DFT results

We ran transition-state theory with Eckart tunneling on ωB97M-V//ωB97X-D3(BJ) on the gas-phase reaction HfCl4 + Si(CH3)(OSiH3)3 → Hf(CH3)Cl3 + SiCl(OSiH3)3 (second reactant: a molecular model of a methyl; surface modeled: a low-k organosilicate) (remark: not checked against measurements; another of the model's groups binds in the highest saddle, which may lie too low) and found that its base-10 logarithm of the high-pressure-limit probability of reaction per collision at 100 °C is -24.3, its base-10 logarithm of the high-pressure-limit probability of reaction per collision at 200 °C is -20.6, its base-10 logarithm of the high-pressure-limit probability of reaction per collision at 300 °C is -18.2 and its base-10 logarithm of the high-pressure-limit probability of reaction per collision at 400 °C is -16.4. When Al_Si in NbSi2(10-12) (Si-terminated, top-plane site) is calculated with BEEF-vdW on rescaled rev-vdW-DF2 geometries (remark: the same calculation in rev-vdW-DF2 missed its lab check on pure metals), the formation energy of substitutional Al on the Si site (referenced to the elemental solids) is 0.62 eV and the ΔE_seg (this site minus the equivalent site at 4.1 Å depth) is 0.28 eV. When the N-vacancy pair (N_O–V_Zn) in wurtzite ZnO (charge 0, spin 1/2, about C1 symmetry, nucleus: Zn with 3 O at 1.96 to 2.02 Å and 1 N at 1.99 Å, 1.99 Å from the atom with the most spin) is calculated with r2SCAN on HSE06 geometries (remark: this charge is never the stable one; the sign means little, as η is near 1), the ⁶⁷Zn quadrupolar coupling constant CQ is -16.7 MHz. We ran r2SCAN meta-GGA on a Si dangling bond back-bonded to three Si atoms near the Al2O3/Si(001) interface (0.9 Å into the Si from interface 1, the upper (001) face of Si against Al2O3, total charge +1, reaction: Si-H + H on an anion → bare Si + H2) (remark: one path at one site in one model; the end is hardly a minimum; the same calculation in HSE06 missed its lab check) and found that its reverse barrier is 0.01 eV and its energy of the final state relative to the initial state is 1.80 eV. We ran RPBE on r2SCAN+rVV10 geometries on a polar o-phase (Pca21) Hf0.5Zr0.5O2 (001) layer between two grounded Si-terminated CoSi2 (001) contacts (cation-ordered alloy, 6 cation planes thick, fluorite-structured CoSi2 coherently strained to the film, sharp interfaces, no domain walls, polarization with respect to cubic fluorite) (remark: the same calculation in HSE06 missed its lab check; the electrode is strained by up to 5.1%; the film is so thin that its interfaces distort its middle) and found that its electron Schottky barrier height with polarization pointing away from the interface is 1.37 eV, its electron Schottky barrier height with polarization pointing toward the interface is 1.31 eV, its p-type Schottky barrier with polarisation pointing away from the interface is 2.82 eV and its p-type Schottky barrier with polarisation pointing towards the interface is 2.89 eV. When a Ga atom (bonded to 4 O; 3.34 Å from the defect) at an O vacancy holding one H (charge +1; as H on metal; the missing O was bonded to 1 In and 2 Ga; nearest metals Ga at 1.9 Å, In at 2.5 Å, Ga at 2.9 Å, Ga at 2.9 Å and Ga at 3.3 Å) in amorphous mixed oxide of indium, gallium and zinc in the atomic proportions 1:4:1 is calculated with LAK on r2SCAN geometries (remark: such values missed their lab check; a learned potential made the glass), the nuclear quadrupole coupling constant C_Q of ⁷¹Ga is 16.0 MHz. When a Zn atom (bonded to 4 O; 3.13 Å from the defect) at an O vacancy holding one H (charge +1; as H on metal; the missing O was bonded to 4 Zn; nearest metals Zn at 1.9 Å, Zn at 2.0 Å, Zn at 2.0 Å, Zn at 2.8 Å and Zn at 3.1 Å) in non-crystalline In-Zn oxide of metal composition In:Zn = 1:5 is calculated with r2SCAN meta-GGA (remark: such values missed their lab check; a learned potential made the glass), the ⁶⁷Zn C_Q is 12.4 MHz and the electric-field-gradient (EFG) asymmetry η is 0.59. We ran rev-vdW-DF2 on Ir(C2H4)(ads) on Ir(211) and found that its q_Bader(ads) is 0.09 e, its work function change upon adsorption at one adsorbate per 1.09 nm² is -0.51 eV and its maximum harmonic vibrational wavenumber of the adsorbate is 3107 1/cm. When a Cl atom (bonded to Zr, and to Rh of the surface; one of 4 alike) of intact adsorbed ZrCl4 on bare Rh(111) (coverage 1.01 per nm²) is calculated with RPBE ΔSCF on r2SCAN+rVV10 geometries (remark: its lab check passed, but had no case like this), the binding energy Eb of the chlorine 2p3/2 level with respect to the Fermi energy after calibration to one experimental line is 198.36 eV. We ran a mean-field microkinetic model on RPBE//rev-vdW-DF2 (worse than guessing on published processes) on thermal ALD of RhSi on Si-terminated MnP-type RhSi(011) (axes b < a < c) from Rh(Me-amd)(CO)2, then SiH4 (doses: 10 Pa for 2 s then 100 Pa for 10 s, with 5 s purges, Me-amd: N,N'-dimethylacetamidinate) (remark: this model missed its lab check; growth from the precursor alone may be false; the precursor already loosens a ligand as it lands; the model has no sink for the precursor's carbon, so any that stays limits growth; unlimited, CVD-like growth from an endless supply of gas, with solid C favoured) and found that its net growth per cycle (GPC) of Rh at 200 °C is 2.8 atoms/nm², its net growth per cycle (GPC) of Si at 200 °C is 2.9 atoms/nm², its net growth per cycle (GPC) of Rh at 300 °C is 72 atoms/nm², its net growth per cycle (GPC) of Si at 300 °C is 94 atoms/nm², its net growth per cycle (GPC) of Rh at 400 °C is 3000 atoms/nm² and its net growth per cycle (GPC) of Si at 400 °C is 3000 atoms/nm². We ran optB88-vdW//rev-vdW-DF2 on N(CH3)2(a) → CH3NCH2(a) + H(a) on the Si-terminated (112) face of the tetragonal polymorph of WSi2 (remark: the same calculation in rev-vdW-DF2 missed its lab check) and found that its activation energy from the adsorbed reactant is 1.19 eV. We ran ωB97M-V//ωB97X-D3(BJ) on H⁻ formation from gas-phase CHFI⁻ by neutral loss of CFI (remark: not checked against measurements) and found that its energy change on dissociation at 0 K is 4.15 eV.